Computed values

compound  space group  case  method  mean density of states in a window of roughly ±0.2 eV centred on E_F [states/eV per atom]  strain energy per atom [meV per atom]  average in-plane normal stress (+ tensile, − compressive) [GPa]
La4PSbAs2  Cmmm  -0.75% biaxial strain in the (001) plane  PBEsol  0.132  1.387  -0.997